Simulation summary

Compound  Symmetry  Case  Method  Remark  VBM depth below vacuum [eV]
NaAlPo2  I4/mcm  (101) surface, 10.7 Å film  hybrid DFT (HSE06)  -  5.15
ordered W0.5Mo0.5S0.5Se1.5  -  neutral vacancy on the Se sublattice (V_Se) (site 1 of 3) in a sheet, 36-atom simulation cell  DFT (r2SCAN)  doubtful  5.74
ZnSrOTe(11-20) surface  P63mc, no. 186  10.4-Å-thick slab  DFT (r2SCAN)  -  4.80
HfSeHBr  R3m, no. 160  two-dimensional structure, 3-layer slab  rev-vdW-DF2  doubtful  6.34